Calculated properties

ScPdAgGa in F-43m
functional: r2SCAN
remark: metallic, and in good metals electrons carry most of the heat
K/G: 5.27
longitudinal speed of sound: 4.29 km/s
transverse acoustic velocity: 1.67 km/s
Debye sound velocity vD: 1.89 km/s
ΘD: 220 K
minimum phonon thermal conductivity: 0.65 W/m·K

MgRhCuSn in #216
functional: r2SCAN
remark: metallic, and in good metals electrons carry most of the heat
K/G: 3.34
longitudinal speed of sound: 4.69 km/s
transverse acoustic velocity: 2.17 km/s
Debye sound velocity vD: 2.44 km/s
ΘD: 290 K
minimum phonon thermal conductivity: 0.80 W/m·K

ordered Sr₀.₈Ca₀.₂S in #139
functional: r2SCAN+rVV10
K/G: 1.50
longitudinal speed of sound: 5.51 km/s
transverse acoustic velocity: 3.28 km/s
Debye sound velocity vD: 3.63 km/s
ΘD: 363 K
minimum phonon thermal conductivity: 0.76 W/m·K

La6BiAs3Te2 in C2/m
functional: r2SCAN+rVV10
remark: metallic, and in good metals electrons carry most of the heat
K/G: 1.76
longitudinal speed of sound: 4.16 km/s
transverse acoustic velocity: 2.36 km/s
Debye sound velocity vD: 2.63 km/s
ΘD: 247 K
minimum phonon thermal conductivity: 0.49 W/m·K

Sr₂ZnP₂ in #36
functional: r2SCAN+rVV10
K/G: 1.77
longitudinal speed of sound: 4.77 km/s
transverse acoustic velocity: 2.71 km/s
Debye sound velocity vD: 3.01 km/s
ΘD: 307 K
minimum phonon thermal conductivity: 0.66 W/m·K

ordered Sr₀.₇₅Ca₀.₂₅Rh₂ in #160
functional: r2SCAN
remark: metallic, and in good metals electrons carry most of the heat
K/G: 3.02
longitudinal speed of sound: 4.59 km/s
transverse acoustic velocity: 2.20 km/s
Debye sound velocity vD: 2.47 km/s
ΘD: 278 K
minimum phonon thermal conductivity: 0.71 W/m·K

Y₄AsTe₃ in #139
functional: r2SCAN+rVV10
remark: metallic, and in good metals electrons carry most of the heat
K/G: 1.98
longitudinal speed of sound: 4.39 km/s
transverse acoustic velocity: 2.41 km/s
Debye sound velocity vD: 2.69 km/s
ΘD: 264 K
minimum phonon thermal conductivity: 0.56 W/m·K

Mn₃Ge in #223
functional: r2SCAN
remark: metallic, and in good metals electrons carry most of the heat
K/G: 1.23
longitudinal speed of sound: 4.83 km/s
transverse acoustic velocity: 3.01 km/s
Debye sound velocity vD: 3.32 km/s
ΘD: 410 K
minimum phonon thermal conductivity: 1.0 W/m·K